DFT (LDA) run on palmierite-type Ba3Nb2O8, As atom occupying an O lattice site (As_O) (2-fold site), 1 out of 16 finished: cell spin magnetic moment = 1 Bohr magnetons, largest on-site spin moment = 0.666 Bohr magnetons